Simulation summary

With PBEsol, we obtain for the (11-20) surface of ZrTiN2 in P-6m2 (4.6 Å film) an electronic density of states near the Fermi level (within about 0.2 eV) of 0.646 states/eV per atom.
Calculations on the titanium tin selenide TiSnSe4 in P2/m with optB88-vdW yield an electronic density of states near the Fermi level (within about 0.2 eV) of 0.333 states/eV per atom.
With PBEsol, we obtain for the (010) face of zirconium molybdenum phosphide ZrMoP2 in Imm2 (5.1 Å thick film) an electronic density of states near the Fermi level (within about 0.2 eV) of 0.742 states/eV per atom.
Calculations on the (100) face of orthorhombic platinum monogermanide (11.6 Å thick film) with PBE yield an electronic density of states near the Fermi level (within about 0.2 eV) of 0.349 states/eV per atom.
Calculations on the (001) face of intermetallic TiAu2 in I4/mmm (16.9 Å thick film) with r²SCAN yield an electronic density of states near the Fermi level (within about 0.2 eV) of 0.679 states/eV per atom, a spin polarisation in the vicinity of the Fermi level of 27.98 % and a largest local spin magnetic moment μ_spin of 0.716 Bohr magnetons.
Calculations on the (010) face of β-zirconium monosilicide in Cmcm (14.8 Å thick film) with PBEsol yield an electronic density of states near the Fermi level (within about 0.2 eV) of 0.707 states/eV per atom.
With PBE, we obtain for the (110) surface of MoNi in P4/nmm (11.1 Å film) an electronic density of states near the Fermi level (within about 0.2 eV) of 1.294 states/eV per atom.
Calculations on a free-standing 2D crystal of ReSSe in R3m (N = 3 layers) with LDA yield an electronic density of states near the Fermi level (within about 0.2 eV) of 0.685 states/eV per atom.
With PBEsol, we obtain for the (010) face of tantalum vanadium fluoride TaVF in Cm (7.6 Å thick film) an electronic density of states near the Fermi level (within about 0.2 eV) of 0.634 states/eV per atom.
With r²SCAN, we obtain for the (11-20) face of molybdenum phosphide (MoP) in P6_3/mmc (8.0 Å thick film) an electronic density of states near the Fermi level (within about 0.2 eV) of 0.729 states/eV per atom.
Calculations on the (110) face of intermetallic Fe4Ni in I4/m (13.3 Å thick film) with PBEsol yield an electronic density of states near the Fermi level (within about 0.2 eV) of 1.138 states/eV per atom, a spin polarisation in the vicinity of the Fermi level of -53.15 % and a largest local spin magnetic moment μ_spin of 2.909 Bohr magnetons.
Calculations on a thin film exposing the (11-20) face of intermetallic LiPd (roughly 10 angstroms thick) with PBEsol (remark: doubtful) yield an electronic density of states near the Fermi level (within about 0.2 eV) of 0.396 states/eV per atom.
Calculations on the (110) face of intermetallic NiCuAl2 in P4/mmm (6.2 Å thick film) with PBEsol yield an electronic density of states near the Fermi level (within about 0.2 eV) of 0.425 states/eV per atom.
Calculations on the (110) surface of HfTiN2 in P4/mmm (4.4 Å film) with PBE yield an electronic density of states near the Fermi level (within about 0.2 eV) of 0.534 states/eV per atom.
With PBEsol, we obtain for a (001) film of AuNiSn (about 12 Å thick, with Sb for the outermost Sn) (remark: doubtful) an electronic density of states near the Fermi level (within about 0.2 eV) of 0.773 states/eV per atom.
Calculations on intermetallic AuPdSn2 in P-3m1 with PW91 yield an electronic density of states near the Fermi level (within about 0.2 eV) of 0.367 states/eV per atom and an average band velocity magnitude at EF of 9.241 10⁵ m/s.
Calculations on the (001) face of intermetallic AuGa in Pnma (9.7 Å thick film) with optB88-vdW yield an electronic density of states near the Fermi level (within about 0.2 eV) of 0.380 states/eV per atom.
Calculations on the gold indium selenide AuInSe2 in R3m with LDA yield an electronic density of states near the Fermi level (within about 0.2 eV) of 0.223 states/eV per atom and an average band velocity magnitude at EF of 3.489 10⁵ m/s.
With r²SCAN, we obtain for the (111) face of L12 HfIr3 (4.5 Å thick film) an electronic density of states near the Fermi level (within about 0.2 eV) of 0.666 states/eV per atom.
Calculations on the (10-10) surface of MoN in P63/mmc (12.4 Å film) with PBEsol yield an electronic density of states near the Fermi level (within about 0.2 eV) of 0.532 states/eV per atom.
With PBEsol, we obtain for the (11-20) face of intermetallic CoPd in R-3m (7.9 Å thick film) an electronic density of states near the Fermi level (within about 0.2 eV) of 1.198 states/eV per atom, a spin polarisation in the vicinity of the Fermi level of -77.95 % and a largest local spin magnetic moment μ_spin of 2.004 Bohr magnetons.
Calculations on a sheet of MoPI in P63mc (1 layer) with LDA (remark: doubtful) yield an electronic density of states near the Fermi level (within about 0.2 eV) of 0.518 states/eV per atom.
Calculations on Si3C in R3m with WC yield an electronic density of states near the Fermi level (within about 0.2 eV) of 0.222 states/eV per atom and an average band velocity magnitude at EF of 8.084 10⁵ m/s.
Calculations on the (001) face of rocksalt nickel oxide (12.3 Å thick film) with PBEsol (remark: doubtful) yield an electronic density of states near the Fermi level (within about 0.2 eV) of 0.948 states/eV per atom.
Calculations on the (001) surface of PdBiSb in P-1 (12.6 Å film) with PBE yield an electronic density of states near the Fermi level (within about 0.2 eV) of 0.509 states/eV per atom.
Calculations on intermetallic Mn2ZnAl in P4/mmm with LDA yield an electronic density of states near the Fermi level (within about 0.2 eV) of 0.715 states/eV per atom, an average band velocity magnitude at EF of 3.579 10⁵ m/s, a spin polarisation in the vicinity of the Fermi level of -43.68 % and a largest local spin magnetic moment μ_spin of 2.515 Bohr magnetons.
Calculations on the (100) face of Sr2CuO2Br2 in I4/mmm (8.0 Å thick film) with PBE yield an electronic density of states near the Fermi level (within about 0.2 eV) of 0.375 states/eV per atom.
With optB88-vdW, we obtain for the (110) face of CsCl-type ruthenium monosilicide (6.1 Å thick film) an electronic density of states near the Fermi level (within about 0.2 eV) of 0.508 states/eV per atom.
With optB86b-vdW+U, we obtain for the tin copper oxide SnCuO2 in P4mm an electronic density of states near the Fermi level (within about 0.2 eV) of 0.481 states/eV per atom and an average band velocity magnitude at EF of 3.119 10⁵ m/s.
Calculations on the (110) surface of tetragonal WSi2 in I4/mmm (13.7 Å film) with PW91 yield an electronic density of states near the Fermi level (within about 0.2 eV) of 0.468 states/eV per atom.
Calculations on the (10-10) face of zirconium tantalum nitride ZrTaN2 in P-3m1 (5.2 Å thick film) with PBEsol yield an electronic density of states near the Fermi level (within about 0.2 eV) of 0.697 states/eV per atom.
Calculations on a thin film exposing the (001) face of intermetallic CoFe (film thickness ~8 Å, {110}-oriented with respect to the parent cubic axes, Mn in place of the outermost Fe) with r²SCAN yield an electronic density of states near the Fermi level (within about 0.2 eV) of 0.858 states/eV per atom, a spin polarisation in the vicinity of the Fermi level of -58.17 % and a largest local spin magnetic moment μ_spin of 3.489 Bohr magnetons.